First-principles data

crystal, space group, functional, formation energy [eV/atom], measured
KInTe, P6_3/mmc, r2SCAN, -0.65, -
Mn5O8, C2/m, r²SCAN+rVV10, -2.12, -
Li5V3O8, C2/m, r²SCAN+U, -2.46, -
Y2FeGa6, Fm-3m, PBE, -0.51, -
NaMg2PBr2, P-3m1, r²SCAN+rVV10, -1.33, -
RbNbMo2Te3, P2_1/m, r2SCAN, -0.63, -
GdCu6O8Cl, Fm-3m, r2SCAN, -1.24, -
RbAg2FeV2O8, P-3, r²SCAN+U, -1.84, -
ScMnCo4Al2, I4_1/amd, r2SCAN, -0.37, -
L12 Mn3Ge, Pm-3m, r2SCAN, -0.13, -
HgTaI2Br5, P1, r²SCAN+D4, -0.80, -
Hf3Co2Si3, Cmcm, r2SCAN, -0.82, -
Cs5Pb6O9, C2/m, r2SCAN, -1.28, -
Tb2O3, R-3c, r2SCAN, -3.83, "Tb2O3 (C-type cubic (bixbyite), Ia-3): formation enthalpy = -1870 kJ/mol (298 K)"
LuCuGaO4, R3m, r2SCAN, -2.27, -
NaNiFeO3, P3m1, r2SCAN, -1.50, -